Calculations on the Mo Σ5(310) GB with C and S interstitials at sites 1 and 2, respectively with PET-MAD (a learned potential) yield a segregation energy normalized by the number of defects of -2.13 eV and an excess volume per unit grain boundary area of 1.05 Å.
Calculations on the In_Si defect coordinated to 1 Ti and 4 Si at site 1 in plane 2 of Si/a-Ti0.50Si0.50 junction sample 11 with PET-MAD (a learned potential, unrelaxed) yield an energy of segregation from the bulk of -0.666 eV.
With PET-MAD (a learned potential), we obtain for the W Σ7(123) GB with O and F interstitials at sites 2 and 3 respectively (2× supercell) a segregation energy normalized by the number of defects of -3.69 eV and an excess volume per unit grain boundary area of 0.647 Å.
Calculations on a Σ17(223) grain boundary in Cu with Si in hole 1 and Si in hole 2 with PET-MAD (a learned potential, grain ang: 20, relaxed ang: 15) yield a segregation energy normalized by the number of defects of -0.0215 eV, a grain boundary energy (GBE) of 0.674 J/m2 and an excess volume per unit grain boundary area of 1.01 Å.
Calculations on As substituting for Si in atomic plane 1 of the interface between amorphous Ti0.33(Si,Ge)0.67 and Si0.5Ge0.5 (site 1, coordinated by 1 Ge and 3 Si, sample 3) with HSE06+SOC yield an energy of segregation from the bulk of -0.893 eV and an electron injection barrier shift of -0.398 eV.
Calculations on As substituting for Si in plane 3 (site 1, 4 Si neighbors) at the a-Ti0.33Si0.67/Si interface, sample 3 with HSE06+SOC yield an energy of segregation from the bulk of -0.616 eV and an electron injection barrier shift of -0.781 eV.
Calculations on oxygen on a monolayer of Re on Zn on Pd(111) at -2% strain with r2SCAN (our DFT code) (remark: may be unconverged) yield a ΔWF at 1/4 ML coverage of 0.00 eV.
Calculations on the Se_Si defect coordinated to 2 Ti and 5 Si at site 1 in plane 1 of Si/a-Ti0.50Si0.50 junction sample 17 with PET-MAD (a learned potential, unrelaxed) yield an energy of segregation from the bulk of -0.648 eV.
Calculations on atomic oxygen on the Ru(0001) surface following a 13 L O2 exposure at 600 K with kinetic Monte Carlo on the mean of r2SCAN and BEEF-vdW yield an O coverage of 0.50 ML.
With PET-MAD (a learned potential, unrelaxed), we obtain for B for Si in plane 5 (site 1, with 4 Si as neighbours) at a contact of amorphous Ti0.50Si0.50 on Si, sample 23 an energy of segregation from the bulk of -0.0193 eV.
With PET-MAD (a learned potential), we obtain for Ge hopping along O-Si⁴⁺-O in amorphous SiO2 with an oxygen vacancy (around 8: Si-O-Si 118° and 128°) a final-state energy relative to the initial state of the hop of -3.71 eV and an Em of 0 eV.
With HSE06 (our DFT code), we obtain for atomic oxygen on the Zr(0001) surface an oxygen adsorption energy (θ = 1/4 ML) of -6.21 eV, an adsorption energy of oxygen on increasing the coverage from 1/4 to 1/2 ML of -6.09 eV and an adsorption energy of oxygen on increasing the coverage from 1/2 to 1 ML of -5.42 eV.
Calculations on the In_Si defect coordinated to 3 Co and 4 Si at site 2 in plane 1 of Si/a-Co0.50Si0.50 junction sample 1 with HSE06 (VASP, unrelaxed) yield an energy of segregation from the bulk of -0.523 eV and an electron injection barrier shift of 0.0679 eV.
Calculations on the Ru (10-15) GB with O_i (site 1) + O_i (site 2) + O_Ru (loose site) + O_Ru (tight site) with PET-MAD (a learned potential) yield a segregation energy normalized by the number of defects of -1.79 eV, a grain boundary energy (GBE) of -1.73 J/m2 and an excess volume per unit grain boundary area of 1.00 Å.
Calculations on the Co Σ5(310) GB with S and B interstitials at sites 1 and 3, respectively with r2SCAN meta-GGA yield a segregation energy normalized by the number of defects of -1.86 eV, a grain boundary energy (GBE) of -1.70 J/m2 and an excess volume per unit grain boundary area of 0.817 Å.
Calculations on oxygen on Pb(111) at +4% strain with r2SCAN (VASP) yield an oxygen adsorption energy (θ = 1/4 ML) of -1.58 eV, a ΔWF at 1/4 ML coverage of -0.16 eV and a vertical vibrational frequency of oxygen at a coverage of 1/4 monolayer of 127 cm^-1.
Calculations on the S jump across Si(II)-O-Si(IV) bridge no. 15 (bond angle 142°) in model A of the SiO2/Si(001) interface with HSE06 hybrid DFT yield a defect formation energy E_form, taking the atom in crystalline silicon as the reference of 1.13 eV, a final-state energy relative to the initial state of the hop of 0.404 eV and an Em of 0.864 eV.
Calculations on Rb hopping along O-Si⁴⁺-O in amorphous SiO2, model D (around 16: Si-O-Si 115° and 123°) with PET-MAD (a learned potential) yield a defect formation energy E_form, taking the atom in crystalline silicon as the reference of -7.51 eV and a final-state energy relative to the initial state of the hop of -1.02 eV.
With kinetic Monte Carlo on the mean of r2SCAN and BEEF-vdW, we obtain for atomic oxygen on the Rh(111) surface following a 1.5 L O2 exposure at 200 K an O coverage of 0.33 ML.
Calculations on Ga(NH2) insertion into H3C-SiH3 with OrbMol (a learned potential, on PBE0 structures) yield a ΔE‡ for insertion of 180.84 kJ/mol and an energy of reaction of -34.64 kJ/mol.
Calculations on silicon migration across the Ge–O–Si²⁺ bridge (no. 10, germanium in place of another Si²⁺, Si–O–Si = 139°) in model A of the (001) silicon/SiO2 interface strained by +6.0% with HSE06 hybrid DFT yield a final-state energy relative to the initial state of the hop of 0.859 eV and an Em of 2.50 eV.
Calculations on H2FSi-OH with MP2 (Psi4) yield a BDE(Si–O) of 5.891 eV and an energy of reaction with the CF radical of -2.457 eV.
Calculations on atomic oxygen on the Nb(110) surface with the mean of r2SCAN and BEEF-vdW yield an oxygen adsorption energy (θ = 1/4 ML) of -4.78 eV, an adsorption energy of oxygen on increasing the coverage from 1/4 to 1/2 ML of -4.58 eV, an adsorption energy of oxygen on increasing the coverage from 1/2 to 1 ML of -3.86 eV, a ΔWF at 1/4 ML coverage of -0.082 eV, a vertical vibrational frequency of oxygen at a coverage of 1/4 monolayer of 465 cm^-1 and an energy cost of switching the first and second atomic layers with O on the surface of 0.00 eV atom⁻¹.
With r2SCAN (VASP), we obtain for oxygen on a monolayer of Pd on Au(111), after 300 L of O2 at 600 K a differential adsorption energy ΔE_diff of the last O adatoms of -1.45 eV and a mean ΔE_ads per adsorbed O atom of -1.47 eV.